Task: estimate the RPBE result for a single Al adatom at an A step (with a square microfacet), with Zn in every second site of its edge, of Al(111) (remark: the same calculation in r2SCAN+rVV10 missed its lab check on barriers; the adatom is metastable, as it's lower once it enters or rearranges the surface; the added element's arrangement is assumed).
Answer: E_d on the upper terrace (hop mechanism) 0.041 eV, ledge diffusion barrier, hopping at the foot of the step 0.383 eV, E_ex for descent of the step (from the upper edge) 0.000 eV and ΔE_ES for the exchange mechanism, E_TS(descent) − E_TS(terrace) -0.003 eV